Simulation summary

formula  symmetry  system  method  result
Ca3MgPd8  Cm  -  r2SCAN meta-GGA  lattice constant a 9.307 Å; lattice constant b 5.374 Å; lattice constant c 9.323 Å
MgTiAu$_4$  -  (010) thin film, ~9 Å slab cut parallel to the {001} planes of the tetragonal parent structure  DFT (PBEsol)  work function 5.06 eV